Simulation summary

crystal & space group & system & theory & remark & result \\
\hline
Ni4GeSi3 & Pm & - & DFT-PBE & doubtful & density of states at the Fermi level 0.255 states/eV per atom \\
YInN$_{2}$ & P4/mmm, No. 123 & - & DFT (LDA) & - & density of states at the Fermi level 0.026 states/eV per atom; shear modulus (Hill average) 111.6 GPa; Young's modulus (Hill average) 275.6 GPa; elastic constant C11 331.8 GPa; elastic constant C12 87.13 GPa; elastic constant C13 100.2 GPa \\
Si2GeC & P3m1 & - & DFT-PBE & - & density of states at the Fermi level 0.257 states/eV per atom; mean Fermi velocity 5.135 10⁵ m/s \\
Pb$_{2}$CGe & P-4m2, No. 115 & - & DFT-PBE & - & density of states at the Fermi level 0.310 states/eV per atom; mean Fermi velocity 3.944 10⁵ m/s \\
AuMgPb$_{8}$ & C222, No. 21 & - & DFT-PBE & doubtful & density of states at the Fermi level 0.491 states/eV per atom \\
Al & I4/mmm, No. 139 & - & DFT-PBEsol & - & density of states at the Fermi level 0.451 states/eV per atom; mean Fermi velocity 15.12 10⁵ m/s \\
WReS2Se2 & P-6m2 & at 2 GPa & PBE+D3(BJ) & doubtful & density of states at the Fermi level 0.344 states/eV per atom \\
L21 Ni$_{2}$CuSn & - & - & DFT (r2SCAN) & - & density of states at the Fermi level 0.517 states/eV per atom; mean Fermi velocity 6.558 10⁵ m/s \\